DFT results

Compound, System, Theory, Remark, Gibbs energy barrier at 25 °C (largest rise from the reactants or any minimum reached first) [kJ/mol]
Si-H bond cleavage in SiF3-H by HF in the presence of H3O⁺ in water, "with 3 extra waters treated explicitly, 1 mol L⁻¹ preassembled etchant, via an associative path other than the lowest path identified", ωB97M-V/C-PCM//B3LYP-D4, this method missed its lab check, 86.7